Calculated properties

Calculations on CrB-type YSi in Cmcm with r2SCAN+rVV10+SOC yield a density of states within about 0.2 eV of the Fermi energy of 0.475 states/eV per atom and an average Fermi velocity of 4.670 10⁵ m/s. Calculations on Sc₃Zn₄Si₂ in P-62m, No. 189 with TM (remark: doubtful: it includes the strain energy of another functional's geometry) yield an enthalpy of formation of -0.62 eV per atom. Calculations on VPdGa₂ in P4/mmm, No. 123 with HSE06 hybrid DFT yield a density of states within about 0.2 eV of the Fermi energy of 0.392 states/eV per atom, an average Fermi velocity of 5.135 10⁵ m/s, a Voigt–Reuss–Hill shear modulus of 61.09 GPa, an isotropic Young's modulus in the Voigt–Reuss–Hill (VRH) scheme of 163.1 GPa, a stiffness matrix element C11 of 291.3 GPa and a stiffness matrix element C12 of 63.65 GPa. Calculations on Hf₃TaN in Pm-3m, No. 221 with DFT (PBEsol) yield a Poisson's ratio (Voigt–Reuss–Hill average) of 0.258, a longitudinal acoustic velocity (polycrystalline average) of 4.768 km s⁻¹, a v_t (polycrystal) of 2.724 km s⁻¹ and a Debye temperature Θ_D from the average sound velocity of 349.9 K. With TM, we obtain for BaTa2F6 in P-31m a harmonic mean of the directional hole effective masses of 0.280 m_0. With vdW-DF, we obtain for Hg₂Zn₂Se₃Te in C2, No. 5 a volume per atom of 30.5 Å^3/atom. With SevenNet-0 (machine-learned potential), we obtain for BaIrRhO6 in P312 (-1% uniaxial strain along [0001]) an energy relative to the unstrained structure of 0.288 meV/atom and a uniaxial tensile stress (negative in compression) of -0.583 GPa. With DSH, we obtain for ordered In₀.₂₅Al₀.₇₅Sb in P3m1, No. 156 a theoretical band-gap energy of 1.22 eV.